Compound; Symmetry; Case; Functional; Surface energy [J/m²]
Be1 Nb48 Si15; P1, no. 1; (001) face; r2SCAN; 2.52
Al16 Os7 Sc6; Fm-3m, no. 225; (100) face; r2SCAN+rVV10; 2.16
Au7 Hg1; Fm-3m, no. 225; (110) face; r2SCAN+rVV10; 1.19
Cu1 Ge3 La2 Ni4; P4mm, no. 99; (103) face; r2SCAN; 1.11
HfNi12Ga3; P4/mmm; (114) surface; r2SCAN; 1.99
B3 W4; Pc, no. 7; (001) face; r2SCAN; 2.95
HoCuAl; P-62m; (20-21) surface; r2SCAN; 1.48
B6 Ti1 V2; P6/mmm, no. 191; (11-21) face; r2SCAN; 2.50
Bi2 S2 Te1; R3m, no. 160; (11-20) face; r2SCAN+rVV10; 0.55
Ag1 Ba2 O4 Sc1; P4/mmm, no. 123; (001) face; r2SCAN; 1.14
B2 Ga1 Ir5 Sc2; P4/mbm, no. 127; (100) face; r2SCAN; 2.59
Au5 Ca2 Zn5; Pmmm, no. 47; (013) face; r2SCAN; 0.95